Calculations on MgZnSe2 (space group P3m1) with LDA yield an energy of formation of -0.90 eV per atom.